Relaxed structures from a DFT study of F on O's site next to Y on Hf's site in HfSiO4 (I41/amd)

They can include metastable forms, forms that only their symmetry keeps from distorting, and reference structures, such as a clean host or a free molecule. Many lattices were held, and may come from another functional. Learned potentials proposed many of the starting structures, and made any amorphous part.

A supercell with the defect (1 F, 15 Hf, 63 O, 16 Si and 1 Y atoms), relaxed in r2SCAN:
96
Lattice="-6.5812 -6.5812 -5.9708 -6.5812 6.5812 5.9708 -6.5812 6.5812 -5.9708" pbc="T T T"
O -13.17 0.43 -10.774
Si -13.178 1.649 -9.703
O -11.967 1.643 -8.622
O -14.417 1.682 -8.645
Hf -9.873 1.64 -8.221
O -9.873 -2.877 -7.823
O -9.873 -0.431 -7.827
O -16.454 3.656 -7.755
O -9.872 3.715 -7.778
O -13.141 3.72 -7.12
Si -9.873 -1.651 -6.753
Hf -13.15 1.647 -6.713
Si -16.454 4.905 -6.711
Si -9.872 4.939 -6.716
O -11.085 1.664 -6.316
O -8.661 1.664 -6.316
O -11.127 -1.655 -5.739
O -8.618 -1.654 -5.738
O -17.67 4.9 -5.628
O -15.237 4.9 -5.628
O -11.085 4.971 -5.637
O -8.659 4.971 -5.637
Hf -6.588 -1.648 -5.222
Si -9.873 1.717 -5.239
Hf -13.165 4.937 -5.221
Hf -6.58 4.937 -5.221
O -6.586 -3.729 -4.821
O -13.156 0.435 -4.815
O -6.589 0.434 -4.815
O -13.154 2.858 -4.808
O -6.591 2.858 -4.808
O -13.156 7.011 -4.803
O -9.873 2.938 -4.18
O -16.454 7.003 -4.16
O -9.874 0.564 -4.124
O -9.873 7.026 -4.105
Y -9.872 -1.55 -3.741
Si -13.158 1.643 -3.732
Si -6.588 1.643 -3.732
Hf -16.454 4.93 -3.741
Hf -9.872 4.931 -3.721
Si -13.148 8.23 -3.733
O -7.704 -1.669 -3.34
O -5.314 -1.642 -3.292
O -14.374 4.934 -3.315
O -11.945 4.944 -3.318
O -7.8 4.944 -3.318
O -5.371 4.935 -3.315
O -14.376 1.641 -2.661
O -5.37 1.641 -2.66
O -14.359 8.224 -2.652
O -11.91 8.264 -2.675
O -11.948 1.651 -2.649
O -7.798 1.65 -2.649
Hf -3.292 1.64 -2.275
Si -6.539 -1.649 -2.234
Hf -9.873 1.641 -2.234
Si -13.158 4.939 -2.238
Si -6.587 4.938 -2.238
Hf -9.873 8.175 -2.132
O -3.291 -0.422 -1.812
O -9.873 3.712 -1.827
O -9.872 6.131 -1.793
O -9.872 -0.394 -1.722
O -6.581 -0.432 -1.155
O -13.145 3.716 -1.172
O -6.601 3.716 -1.173
O -13.133 6.164 -1.175
O -6.612 6.163 -1.174
O -13.185 10.302 -1.15
Hf -13.138 1.646 -0.752
Hf -6.607 1.646 -0.752
Si -9.872 4.903 -0.729
Hf -13.176 8.229 -0.742
O -4.518 1.612 -0.34
O -2.064 1.613 -0.34
O -11.089 1.667 -0.322
O -8.656 1.667 -0.321
O -11.089 8.187 -0.311
O -8.656 8.187 -0.311
O -11.089 4.914 0.338
O -8.657 4.914 0.338
Si -3.291 1.486 0.663
Si -9.873 1.642 0.748
Hf -6.576 4.934 0.749
Si -9.873 8.206 0.763
O -6.577 2.852 1.15
F -3.291 2.798 1.67
O -9.873 2.843 1.84
O -9.873 6.998 1.835
O -9.873 9.426 1.819
Hf -9.872 4.92 2.243
O -5.459 4.914 2.63
O -7.85 4.939 2.678
Si -6.624 4.933 3.736
O -6.583 6.15 4.815

A supercell with the defect (1 F, 15 Hf, 63 O, 16 Si and 1 Y atoms), relaxed in HSE06:
96
Lattice="-6.5812 -6.5812 -5.9708 -6.5812 6.5812 5.9708 -6.5812 6.5812 -5.9708" pbc="T T T"
O -13.17 0.432 -10.776
Si -13.18 1.648 -9.702
O -11.971 1.643 -8.62
O -14.415 1.68 -8.641
Hf -9.873 1.641 -8.221
O -9.873 -2.874 -7.824
O -9.873 -0.433 -7.83
O -16.455 3.659 -7.756
O -9.873 3.717 -7.78
O -13.143 3.723 -7.119
Si -9.873 -1.65 -6.753
Hf -13.148 1.648 -6.712
Si -16.454 4.905 -6.711
Si -9.873 4.939 -6.717
O -11.082 1.665 -6.318
O -8.663 1.665 -6.318
O -11.124 -1.65 -5.735
O -8.621 -1.65 -5.736
O -17.667 4.902 -5.625
O -15.241 4.902 -5.626
O -11.083 4.969 -5.636
O -8.662 4.969 -5.636
Hf -6.59 -1.648 -5.222
Si -9.872 1.718 -5.238
Hf -13.165 4.937 -5.221
Hf -6.58 4.937 -5.221
O -6.59 -3.732 -4.822
O -13.154 0.437 -4.817
O -6.59 0.437 -4.817
O -13.153 2.855 -4.811
O -6.592 2.855 -4.811
O -13.156 7.013 -4.806
O -9.872 2.937 -4.178
O -16.454 7.007 -4.157
O -9.872 0.567 -4.122
O -9.873 7.03 -4.105
Y -9.873 -1.545 -3.74
Si -13.157 1.643 -3.733
Si -6.588 1.643 -3.733
Hf -16.454 4.932 -3.74
Hf -9.873 4.93 -3.722
Si -13.147 8.229 -3.732
O -7.703 -1.666 -3.343
O -5.317 -1.642 -3.294
O -14.371 4.935 -3.317
O -11.947 4.943 -3.319
O -7.798 4.943 -3.319
O -5.374 4.935 -3.317
O -14.372 1.64 -2.659
O -5.373 1.641 -2.659
O -11.912 8.26 -2.67
O -11.95 1.649 -2.647
O -7.795 1.65 -2.648
O -14.356 8.224 -2.65
Hf -3.291 1.639 -2.276
Si -6.541 -1.648 -2.235
Hf -9.872 1.641 -2.233
Si -13.159 4.938 -2.238
Si -6.586 4.939 -2.238
Hf -9.873 8.173 -2.124
O -3.291 -0.425 -1.815
O -9.872 3.714 -1.828
O -9.873 6.129 -1.794
O -9.873 -0.397 -1.725
O -6.583 -0.434 -1.154
O -13.146 3.719 -1.17
O -6.599 3.719 -1.17
O -13.135 6.161 -1.173
O -6.611 6.161 -1.173
O -13.184 10.304 -1.148
Hf -13.138 1.645 -0.753
Hf -6.607 1.646 -0.753
Si -9.873 4.903 -0.728
Hf -13.178 8.228 -0.742
O -4.516 1.609 -0.345
O -2.067 1.608 -0.345
O -11.087 1.665 -0.324
O -8.658 1.666 -0.324
O -11.085 8.188 -0.311
O -8.66 8.188 -0.311
O -11.086 4.913 0.341
O -8.659 4.914 0.341
Si -3.291 1.486 0.661
Si -9.873 1.642 0.748
Hf -6.574 4.933 0.749
Si -9.873 8.207 0.766
O -6.574 2.849 1.149
F -3.291 2.8 1.658
O -9.873 2.841 1.841
O -9.873 7.002 1.838
O -9.873 9.424 1.823
Hf -9.873 4.919 2.244
O -5.461 4.914 2.628
O -7.848 4.938 2.677
Si -6.624 4.932 3.736
O -6.582 6.146 4.817

A supercell with the defect (1 F, 15 Hf, 63 O, 16 Si and 1 Y atoms), relaxed in PBEsol:
96
Lattice="-6.5812 -6.5812 -5.9708 -6.5812 6.5812 5.9708 -6.5812 6.5812 -5.9708" pbc="T T T"
O -13.17 0.428 -10.784
Si -13.178 1.649 -9.703
O -11.964 1.642 -8.613
O -14.417 1.682 -8.634
Hf -9.873 1.64 -8.221
O -9.873 -2.879 -7.83
O -9.873 -0.428 -7.837
O -16.454 3.656 -7.768
O -9.873 3.713 -7.788
O -13.142 3.718 -7.112
Si -9.873 -1.65 -6.752
Hf -13.151 1.647 -6.713
Si -16.454 4.906 -6.715
Si -9.873 4.939 -6.716
O -11.087 1.663 -6.325
O -8.658 1.662 -6.325
O -11.129 -1.651 -5.727
O -8.616 -1.651 -5.727
O -17.672 4.901 -5.621
O -15.236 4.901 -5.621
O -11.088 4.971 -5.627
O -8.658 4.971 -5.626
Hf -6.588 -1.647 -5.222
Si -9.872 1.715 -5.239
Hf -13.166 4.937 -5.222
Hf -6.58 4.937 -5.221
O -6.587 -3.727 -4.83
O -13.155 0.432 -4.825
O -6.589 0.432 -4.825
O -13.153 2.86 -4.818
O -6.592 2.86 -4.818
O -13.157 7.009 -4.814
O -9.872 2.936 -4.167
O -16.454 7.001 -4.151
O -9.872 0.556 -4.116
O -9.873 7.026 -4.091
Y -9.873 -1.55 -3.743
Si -13.157 1.643 -3.732
Si -6.588 1.643 -3.732
Hf -16.454 4.931 -3.741
Hf -9.873 4.931 -3.72
Si -13.149 8.229 -3.732
O -7.714 -1.67 -3.349
O -5.317 -1.64 -3.304
O -14.377 4.934 -3.325
O -11.943 4.944 -3.327
O -7.802 4.944 -3.327
O -5.368 4.934 -3.324
O -14.377 1.64 -2.651
O -5.368 1.64 -2.651
O -11.909 8.262 -2.662
O -11.945 1.651 -2.641
O -7.8 1.651 -2.641
O -14.363 8.223 -2.643
Hf -3.291 1.641 -2.273
Si -6.544 -1.649 -2.235
Hf -9.873 1.642 -2.235
Si -13.16 4.938 -2.238
Si -6.586 4.938 -2.238
Hf -9.873 8.177 -2.133
O -3.291 -0.419 -1.822
O -9.873 3.711 -1.836
O -9.873 6.134 -1.801
O -9.873 -0.39 -1.735
O -13.147 3.714 -1.163
O -6.599 3.714 -1.162
O -13.134 6.165 -1.165
O -6.612 6.166 -1.165
O -6.585 -0.429 -1.147
O -13.186 10.299 -1.141
Hf -13.138 1.646 -0.752
Hf -6.608 1.646 -0.752
Si -9.873 4.903 -0.728
Hf -13.175 8.228 -0.742
O -4.521 1.614 -0.35
O -2.062 1.614 -0.35
O -11.091 1.667 -0.332
O -8.654 1.667 -0.332
O -11.092 8.189 -0.319
O -8.654 8.189 -0.319
O -11.091 4.913 0.348
O -8.654 4.913 0.348
Si -3.292 1.484 0.664
Si -9.873 1.643 0.747
Hf -6.576 4.934 0.75
Si -9.873 8.207 0.764
O -6.577 2.854 1.142
F -3.291 2.804 1.677
O -9.873 2.846 1.849
O -9.873 6.996 1.844
O -9.873 9.43 1.83
Hf -9.873 4.92 2.243
O -5.45 4.91 2.622
O -7.848 4.94 2.667
Si -6.62 4.932 3.736
O -6.58 6.151 4.824

A supercell with the defect (1 F, 15 Hf, 63 O, 16 Si and 1 Y atoms), relaxed in RPBE:
96
Lattice="-6.5812 -6.5812 -5.9708 -6.5812 6.5812 5.9708 -6.5812 6.5812 -5.9708" pbc="T T T"
O -13.17 0.424 -10.773
Si -13.178 1.649 -9.703
O -11.96 1.642 -8.624
O -14.422 1.687 -8.645
Hf -9.873 1.64 -8.221
O -9.873 -2.882 -7.818
O -9.873 -0.425 -7.826
O -16.454 3.655 -7.765
O -9.873 3.709 -7.777
O -13.14 3.715 -7.121
Si -9.873 -1.649 -6.75
Hf -13.15 1.648 -6.713
Si -16.454 4.905 -6.716
Si -9.873 4.94 -6.716
O -11.09 1.66 -6.316
O -8.655 1.659 -6.316
O -8.615 -1.65 -5.733
O -11.13 -1.65 -5.733
O -17.675 4.898 -5.632
O -15.233 4.898 -5.632
O -11.091 4.974 -5.637
O -8.654 4.974 -5.636
Hf -6.59 -1.647 -5.22
Si -9.872 1.712 -5.239
Hf -13.166 4.937 -5.222
Hf -6.579 4.937 -5.221
O -6.587 -3.723 -4.821
O -13.154 0.428 -4.814
O -6.591 0.428 -4.814
O -13.152 2.864 -4.807
O -6.592 2.864 -4.807
O -13.156 7.005 -4.803
O -9.872 2.938 -4.179
O -16.454 6.996 -4.162
O -9.872 0.549 -4.126
O -9.873 7.024 -4.098
Y -9.873 -1.549 -3.742
Si -13.157 1.643 -3.732
Si -6.588 1.643 -3.732
Hf -16.454 4.93 -3.741
Hf -9.873 4.931 -3.719
Si -13.148 8.23 -3.732
O -7.721 -1.675 -3.338
O -5.316 -1.639 -3.294
O -14.381 4.935 -3.314
O -11.94 4.944 -3.317
O -7.805 4.944 -3.317
O -5.364 4.935 -3.314
O -14.381 1.639 -2.661
O -5.364 1.64 -2.661
O -11.941 1.65 -2.651
O -7.804 1.651 -2.651
O -14.366 8.223 -2.653
O -11.905 8.267 -2.674
Hf -3.291 1.641 -2.273
Si -6.547 -1.649 -2.235
Hf -9.872 1.64 -2.236
Si -13.16 4.939 -2.238
Si -6.586 4.939 -2.238
Hf -9.873 8.178 -2.132
O -3.291 -0.416 -1.813
O -9.872 3.706 -1.827
O -9.873 6.136 -1.791
O -9.873 -0.39 -1.728
O -6.589 -0.426 -1.157
O -13.148 3.711 -1.173
O -6.598 3.711 -1.172
O -13.131 6.169 -1.175
O -6.615 6.17 -1.175
O -13.187 10.296 -1.15
Hf -13.137 1.646 -0.753
Hf -6.608 1.646 -0.753
Si -9.873 4.902 -0.728
Hf -13.176 8.229 -0.742
O -4.525 1.614 -0.339
O -2.058 1.614 -0.339
O -11.094 1.667 -0.322
O -8.651 1.667 -0.322
O -11.095 8.191 -0.309
O -8.65 8.191 -0.309
O -11.095 4.911 0.339
O -8.65 4.912 0.339
Si -3.291 1.484 0.663
Si -9.873 1.642 0.747
Hf -6.574 4.934 0.751
Si -9.873 8.207 0.764
O -6.577 2.858 1.15
F -3.291 2.811 1.665
O -9.873 2.849 1.839
O -9.873 6.993 1.834
O -9.872 9.433 1.821
Hf -9.873 4.919 2.243
O -5.443 4.905 2.633
O -7.849 4.941 2.677
Si -6.618 4.932 3.736
O -6.576 6.155 4.814
